Task: estimate the transition-state theory on rev-vdW-DF2 with r²SCAN+rVV10's prefactor result for a single Ga adatom on Si(100)-(2×1), with one H on each dimer atom (remark: the same calculation in r2SCAN+rVV10 missed its lab check on barriers; only a scale, as the barrier is under 3 kT).
Answer: Γ_hop per path in the easiest direction at 250 °C 1.3e+11 s⁻¹ and Γ_hop per path in the easiest direction at 400 °C 2.3e+11 s⁻¹

Q: What does HISS + one-dimensional multiphonon theory with HSE06 coupling give for Se incorporated on the O sublattice (Se_O) in cubic In₂O₃ (total spin moment of 1 μB in the +1 charge state and 0 μB in the 0 charge state) (remark: one charge is never the lowest (negative U); the host also self-traps holes; from an extrapolated curve; depends on where the coupling is taken; such values missed their lab check badly, and real capture can be far faster)?
A: The hole capture cross section by direct multiphonon emission at 300 K for the defect in charge state 0 is 1.4e-17 cm².

Task: estimate the PBEsol at r²SCAN's lattice result for a B–Sc defect pair (B_Ga–Sc_Ga) in GaN (charge +1, Cs symmetry, local vibrational mode: the highest of 8, mainly a stretch of N-B).
Answer: harmonic frequency 994 1/cm

Q: What does r2SCAN meta-GGA give for an O–Sn defect pair (O_C–Sn_C) in cubic diamond (C) (ground-state configuration in each charge state)?
A: The charge-state +1 relaxation volume, Fermi level pinned to the valence band edge is 18.6 Å^3, the relaxation volume at charge +1, Fermi level at the bottom of the conduction band is 19.5 Å^3, the biaxial strain coefficient of the defect formation energy ((001) plane, tensile positive), lowest value over all orientations, charge state +1, Fermi energy at the valence-band edge is -1021 meV/%, the biaxial strain coefficient of the defect formation energy ((001) plane, tensile positive), highest value over all orientations, charge state +1, Fermi energy at the valence-band edge is -767 meV/%, the lowest slope of formation energy vs. tensile strain among defect orientations, uniaxial stress along [110], charge +1, Fermi level at the valence band maximum is -600 meV/% and the max. dE_f/dε over orientations (uniaxial stress ∥ [110], tensile ε > 0, q = +1, EF = E_VBM) is -319 meV/%.